First-principles data

Q: What does PBEsol give for MgSc (C2/m)?
A: The mass density is 2.495 g/cm³, the average nearest-neighbor distance is 3.153 Å, the a is 11.82 Å, the b lattice parameter is 3.153 Å, the cell parameter along the c axis is 5.595 Å and the lattice parameter β (conventional cell) is 117.8 degrees.

Task: estimate the PBE result for NbSb₂O₇F (Cmmm).
Answer: mass density 5.664 g/cm³, average nearest-neighbor distance 1.986 Å, a 6.429 Å, b lattice parameter 11.10 Å, cell parameter along the c axis 3.840 Å and average distance between Sb and its 6 nearest neighbours 2.044 Å

Task: estimate the PBE result for IrPt3 (Pm-3m).
Answer: mass density 21.06 g/cm³, average nearest-neighbor distance 2.788 Å, a 3.943 Å, average distance between Pt and its 12 nearest neighbours 2.788 Å and average distance between Ir and its 12 nearest neighbours 2.788 Å

Task: estimate the PBE result for Al₄AsP₃ (P4̄3m).
Answer: mass density 2.663 g/cm³, average nearest-neighbor distance 2.401 Å, a 5.560 Å, average distance between As and its 4 nearest neighbours 2.451 Å and average distance between P and its 4 nearest neighbours 2.394 Å